PbTi2O5(011) (space group Pmmn), top layer O, then Pb, from the bulk band edges
functional: DFT (r2SCAN)
electron affinity (EA): 3.21 eV

Ag2Sn3Se4 (space group C2/m), (001) surface, ending in Ag over Se, from the bulk band edges
functional: r2SCAN+rVV10
electron affinity (EA): 4.70 eV

MnSe2O5(001) (space group C2/c), top layer Se, then O, from the bulk band edges
functional: r2SCAN+U
electron affinity (EA): 3.00 eV

BaTa2O6(201) (space group Pmma), top layer a half-occupied layer of O, then TaO, from the bulk band edges
functional: DFT (r2SCAN)
electron affinity (EA): 3.66 eV

Y2Be2GeO7 (space group P-421m), (101) surface, ending in Y over O, from the bulk band edges
functional: DFT (r2SCAN)
electron affinity (EA): 1.39 eV

rutile-type PdF2 (space group P42/mnm), (100) surface, ending in F over Pd, from the bulk band edges
functional: DFT (r2SCAN)
electron affinity (EA): 5.73 eV

CH3NH3AsO2·H2O(101) (space group P2_1), top layer 2 H, then O, from the bulk band edges
functional: hybrid DFT (HSE06)
electron affinity (EA): 0.23 eV

Sr2H3I(10-11) (space group P-3m1), top layer a half-occupied layer of H, then H and Sr2I, from the bulk band edges
functional: hybrid DFT (HSE06)
electron affinity (EA): 1.34 eV

botallackite (Cu2(OH)3Cl), (20-1) face, top layer 2 O, then H, from the bulk band edges
functional: hybrid DFT (HSE06)
electron affinity (EA): 3.74 eV

sodalite-type Mg4P6N12S(211), top layer a half-occupied layer of N, then 2 P, from the bulk band edges
functional: hybrid DFT (HSE06)
electron affinity (EA): 1.57 eV

alpha-VO(TeO3), (001) face, top layer O, then OTe, from the bulk band edges
functional: hybrid DFT (HSE06)
electron affinity (EA): 3.89 eV

ordered Hf0.75Ti0.25O2(-112) (space group P-1), top layer 2 O, then 3 O, from the bulk band edges
functional: hybrid DFT (HSE06)
electron affinity (EA): 3.34 eV

half-Heusler ErPtSb(311), top layer a half-occupied layer of Er, then Pt, from the bulk band edges
functional: hybrid DFT (HSE06)
remark: 4f levels left out
electron affinity (EA): 2.88 eV

vacancy-ordered double perovskite Cs2TeCl6(331) (space group Fm-3m), top layer 2 Cl (out of CsCl3), then CsCl (out of CsCl3) and Te, from the bulk band edges
functional: r2SCAN+rVV10
electron affinity (EA): 3.78 eV

LiSrN(101) (space group P4_2/mmc), top layer a half-occupied layer of Li, then Sr, from the bulk band edges
functional: hybrid DFT (HSE06)
electron affinity (EA): 1.12 eV

Nd3CuSnS7(0001) (space group P6_3), top layer a half-occupied layer of S, then S, from the bulk band edges
functional: DFT (r2SCAN)
remark: 4f levels left out
electron affinity (EA): 3.54 eV

ordered CdTe0.75Se0.25(010) (space group Pmm2), top layer CdTe, then CdSe, from the bulk band edges
functional: r2SCAN+rVV10
electron affinity (EA): 4.59 eV

stannite CuZn2GaSe4 (space group I-42m), (110) surface, ending in CuGaSe2 over Zn2Se2, from the bulk band edges
functional: hybrid DFT (HSE06)
electron affinity (EA): 4.02 eV

marcasite-type FeSe2(101), top layer Se, then Fe, from the bulk band edges
functional: DFT (r2SCAN)
electron affinity (EA): 4.18 eV

Bi2O2Se(11-1) (space group C2/c), top layer Se, then BiO, from the bulk band edges
functional: hybrid DFT (HSE06)
electron affinity (EA): 3.65 eV

La7GdO12(101) (space group I2_12_12_1), top layer LaO2, then La3O3, from the bulk band edges
functional: hybrid DFT (HSE06)
electron affinity (EA): 0.11 eV

Ba5Mo2N7(111) (space group P-1), top layer Ba, then Ba, N, N, N, 2 Ba, BaN, N, N and Mo, from the bulk band edges
functional: DFT (r2SCAN)
remark: The ionisation energy lies outside the usual range, so it may be wrong
electron affinity (EA): 0.19 eV

NdP5(010) (space group P2_1/m), top layer a half-occupied layer of NdP, then P, from the bulk band edges
functional: hybrid DFT (HSE06)
remark: 4f levels left out
electron affinity (EA): 4.23 eV

YCrTeO6(0001) (space group P-31c), top layer a half-occupied layer of Y, then 3 O, from the bulk band edges
functional: r2SCAN+U
electron affinity (EA): 3.80 eV